At the PBEsol on r2SCAN geometries level, ruthenium interstitial in amorphous Al₂SiO₅ (+1 charge state, average over supercells) (remark: not checked against measurements; a learned potential made the glass; an electronic state is unsure) shows an E_m for migration 10 Å away from the lowest-energy site of 1.61 eV.
At the r2SCAN level, a Bi substitutional in diamond cubic Si in Fd-3m, cubic (minimum-energy configuration at every charge state) shows a relaxation volume ΔV_rel of the +1 charge state, Fermi energy at the valence band edge of 15.8 Å3, a relaxation volume ΔV_rel of the +1 charge state, Fermi energy at the conduction band edge of 13.0 Å3, a formation energy shift per percent of tensile biaxial (001) strain, q = +1, at E_F = E_V of -121 meV/% and a strain derivative of the defect formation energy under uniaxial tension along [110], charge state +1, Fermi level at the VBM of -57 meV/%.
According to r2SCAN+rVV10, Ag dopant at the coincidence-site-lattice interface between Cu(111) and two stacked graphene sheets (one solute per 0.66 nm² of interface, 12:13 surface-cell match, rotation angle 16.1°, graphene under -1.5% and -1.5% in-plane strain) (remark: not checked against measurements; an idealized interface, with no sites tried inside the graphene) has a free-surface segregation energy from a substitutional site in bulk Cu (negative if bound) (solute on the graphene fracture surface) of 2.31 eV.
According to DD-PBE0, N on O's site in amorphous InGaZnO4 of low density (5.24 g/cm³) (at an O site originally bonded to Ga at 1.86 Å, Ga at 1.90 Å, Zn at 2.03 Å, Zn at 2.27 Å, Fermi level at the conduction band minimum, against ½N2 and ½O2) (remark: a learned potential made the glass; not checked against measurements, and a related check on crystals missed; one site in one model; includes a lasting rearrangement of the glass) has an E_f (q = +1) of 6.84 eV.